Calculations on trigonal Ga6SeTe8 (P3m1) (in the Sb6SeTe8 lattice) with r2SCAN+rVV10 yield an average nearest-neighbor distance of 2.826 Å and a mean distance d_avg of the 6 nearest atoms from the Ga site of 2.918 Å.
Calculations on CoIr4Zn (P4/mmm) (on the lattice of CoPt4Zn) with PBEsol yield an average nearest-neighbor distance of 2.664 Å and a mean distance d_avg of the 12 nearest atoms from the Ir site of 2.704 Å.
With r2SCAN, we obtain for monoclinic BaSbAs (P21/m) (+1% strain along the [001] axis, no transverse cell relaxation) an average nearest-neighbor distance of 2.961 Å, a minimum first-shell distance around Sb of 2.905 Å and a distance from antimony to the furthest atom in its first coordination sphere of 2.905 Å.
With PBEsol, we obtain for trigonal Pb2ZnPt2 (P-3m1) (in the Pt2ZnGa2 lattice) an average nearest-neighbor distance of 2.567 Å and a mean distance d_avg of the 11 nearest atoms from the Pb site of 2.811 Å.